Computed values

transition-state theory on rev-vdW-DF2//r2SCAN+rVV10 predicts that the reaction RuO4 → RuO4 (which only trades O with the surface, and is left with no bond to it) on non-crystalline SiO2 with an areal fluorine density of 4.1 atoms nm⁻² (surface cell area 1.45 nm², p = 10 Pa) (remark: this method missed its lab check on sticking probabilities; a product has no bond to the surface, and might desorb; one patch of a glass that a learned potential made; other bonds change too; the slab has a lower form; with estimated vibrations) has a base-10 logarithm of the reverse rate coefficient in s⁻¹ at 250 °C of -7.7.
r2SCAN+rVV10 gives the Fe_W defect in 2H-tungsten(IV) selenide a Bader charge of the Fe atom in charge state +1 of 0.67 e, a Bader charge of the Fe atom in charge state -1 of 0.82 e, a Bader charge of the Fe atom in charge state -2 of 0.88 e and a Bader charge of the Fe atom in charge state -3 of 0.97 e.
r2SCAN ΔSCF predicts that N on O's site next to a vacancy of O in monoclinic HfO2 [P21/c] (charge +3, on the O site with 3 Hf at 2.04 to 2.14 Å, atom: N with 1 O at 1.53 Å and 3 Hf at 2.15 to 2.33 Å, part of the defect) (remark: such values missed their lab check) has a N 1s binding energy minus that of nitrogen substituting for oxygen in charge state -1 of 3.24 eV, a N 1s BE shift due to initial-state effects, relative to the N-on-O defect at q = -1 of 3.09 eV and a final-state relaxation contribution to the N 1s BE shift (reference: N on the O sublattice at charge -1) of 0.15 eV.
LAK with a full core hole on r2SCAN geometries gives an O atom (neighbours Ga at 1.88 Å (which has 4 O), Zn at 2.00 Å (3 O), Zn at 2.10 Å (4 O), In at 2.18 Å (5 O); 2.97 Å from the defect) at an O vacancy (charge +2; the missing O was bonded to 1 In, 1 Ga and 2 Zn; nearest metals Zn at 2.2 Å, In at 2.5 Å, Ga at 2.7 Å, Zn at 3.0 Å and In at 3.5 Å) in amorphous InGaZnO4 quenched at 3 K/ps (remark: such values missed their lab check; a learned potential made the glass; includes a lasting rearrangement of the glass) a shift in the O K-edge absorption threshold with respect to the same atom without the defect of 0.20 eV and a shift in the center of gravity of the O K-edge absorption relative to the same atom without the defect of -0.01 eV.
r2SCAN-D4/SMD//B3LYP-D4 with no outer waters gives the complex formation equilibrium NH3 + [Fe(NH3)5(H2O)]²⁺ ⇌ [Fe(NH3)6]²⁺ + H2O in aqueous medium (remark: the same calculation in ωB97M-V/SMD missed its lab check; the method's mean absolute error on like measurements is 8.8 log units) a log10 of the association constant at 25 °C of 1.4.
ωB97M-V//PBE0-D3(BJ) predicts that the gas-phase reaction Sn(iPr)Cl3 → SnHCl3 + propene (remark: not checked against measurements) has a 298 K reaction enthalpy of 122.1 kJ mol⁻¹, a Δ_rG (298 K, 1 bar) of 73 kJ mol⁻¹, a Δ_rG (500 K, 1 bar) of 38 kJ mol⁻¹ and a Δ_rG (700 K, 1 bar) of 2 kJ mol⁻¹.
r2SCAN+rVV10 predicts that platinum cluster containing 4 atoms, supported on tantalum(110) (lowest-energy structure found, unreacted with the surface) (remark: this method missed its lab check) has a binding energy per atom relative to isolated adatoms (positive = bound) of -0.03 eV, a detachment energy of one atom to an isolated adatom of 0.03 eV, a formation energy per metal atom (reference: bulk metal) of -1.43 eV, a cohesive energy per atom of the adsorbed cluster, including its bonding to the surface, vs. free atoms (positive = bound) of 7.54 eV and a dissociation energy into adsorbed 2-atom and 2-atom clusters of 0.13 eV.
one-shot HSE06 on r2SCAN+rVV10 orbitals and geometries gives a freestanding (100)-oriented antipolar Pbca ZrO2 thin film with a thickness of 6 cation layers (hkl in the 10.1 × 5.3 × 5.1 Å cell setting, 1 HCl/27 Å² adsorbed on each face) (remark: not checked against measurements) a surface energy (mean of both faces, relative to the crystal and free HCl at 0 K) of 0.7 J m⁻², an energy with respect to the bulk monoclinic (P21/c) phase and isolated HCl at 0 K of 235.9 meV per cation, a bulk energy of the parent phase with respect to monoclinic P21/c bulk of 54.5 meV per cation and a total-energy change on adsorption per HCl added to the pristine slab (negative if stabilizing) of -1.843 eV.
ωB97M-V/SMD//B3LYP-D4 with 12 explicit outer waters predicts that [Cu(H2O)4]⁺(aq) + C2H2O2S²⁻(aq) ⇌ [Cu(C2H2O2S)(H2O)2]⁻(aq) + 2 H2O (ligand, in any protonation state: thioglycolate) (remark: this method missed its lab check; the method's mean absolute error on like measurements is 1.8 log units) has a log10 of the association constant at 25 °C of 11.5 and a standard Gibbs free energy change for the reaction at 25 °C of -65.5 kJ mol⁻¹.
r2SCAN+rVV10 gives SrTiO3 (perovskite, 4 f.u.) with 1 Zn-for-Ti and 2 Nb-for-Ti substitutions (most favorable arrangement found, cell and ions relaxed, space group P1, referred to pseudo-cubic axes a ≤ b ≤ c) (remark: not checked against measurements; omits the quantum motion that keeps real SrTiO3 non-polar; includes local shifts around the defects) an avg. Ti polar shift ∥ a of 0.036 Å, a b component of the average Ti polar displacement of 0.080 Å and a site-averaged Ti polar displacement δ_c of 0.099 Å.
B3LYP-D4/C-PCM predicts that the aqueous cleavage of the Si-N bond of Si(NH2)2F-NHSiH3 (a cluster model of silicon nitride) by F⁻ with NH4⁺ (3 further explicit waters, etchant at 1 mol/L, its parts already together, associative path) (remark: this method missed its lab check; probably overstates the barrier, as another protonated group would leave first; ωB97M-V's Si-N barriers are far below those from measured etch rates) has a Gibbs free energy increase at 25 °C between the two points that define the ωB97M-V barrier of 35.3 kJ mol⁻¹.
binary-encounter-Bethe (BEB) theory on Hartree-Fock orbitals with an ωB97M-V threshold predicts that gaseous Mo(dmae) (name: (2-dimethylaminoethoxo)molybdenum) (remark: not checked against measurements; Hartree-Fock's electronic state may differ from DFT's) has a maximum total electron ionization cross section σ_max of 19.2 Å² and an incident electron energy at maximum ionization cross section of 75 eV.
RPA+rSE@PBEsol//r2SCAN+rVV10 predicts that AlCl3 adsorbed on hydroxylated hexagonal La2O3(0001) with 10.0 OH per nm² (intact molecule, surface coverage 0.83 nm^-2) (remark: not checked against measurements; partly dissociated, with a bond stretched by over 18%; one of several forms of this termination; counts from the monomer, though the vapour can be largely dimers; the surface is metastable, as it has a lower form; a bond of the surface opens) has an electronic adsorption energy ΔE_ads, exothermic negative of -3.91 eV.
transition-state theory on r2SCAN+rVV10 (no better than guessing on published processes) predicts that the initial uptake of tetrakis(dimethylamido)titanium with no inhibitor on bare W(110) versus amorphous SiO2 with 4.1 OH per nm² (precursor at 10 Pa) (remark: this method missed its lab check on sticking probabilities; first steps on ideal surfaces, not a film's selectivity; one patch of a glass that a learned potential made; the slab has a lower form; this approach missed its lab check on selectivity; uptake on SiO2 may be too high; uptake on W(110) may be too high) has a base-10 logarithm of the uptake rate on W(110) relative to SiO2 at 150 °C of 0.0, a base-10 logarithm of the uptake rate on W(110) relative to SiO2 at 250 °C of 0.0 and a base-10 logarithm of the uptake rate on W(110) relative to SiO2 at 350 °C of 0.6.
rev-vdW-DF2 predicts that CH3NH(a) → CH2NH(a) + H(a) on the Si-terminated (112) face of the tetragonal polymorph of WSi2 (remark: this method missed its lab check) has a transition-state energy relative to the adsorbed reactant of 1.22 eV.
ωB97M-V/SMD//B3LYP-D4 predicts that the Si-O hydrolysis step in acidic wet etching of SiO2 (modeled by the Si(OSiH3)2Cl-OSiH3 cluster) with aqueous H3O⁺ (3 added explicit waters, c(etchant) = 1 mol/L, associative path instead of the lowest path located) (remark: this method missed its lab check; a structure keeps a stray imaginary mode; probably too high, as the hydronium must stay beside the bond) has an overall free-energy barrier ΔG‡ (25 °C, largest climb from the reactants or any earlier minimum) of 117.4 kJ mol⁻¹.